First-principles data

Q: What does DFT (r2SCAN) give for Ni on Si's site in 3C-SiC (F-43m) (charge +2)?
A: The Ni–C interatomic distance (4 closest C neighbours) is 1.91 Å and the longitudinal force constant Φ_L(Ni–C) for the 4 C atoms nearest to Ni is 6.7 eV/Å².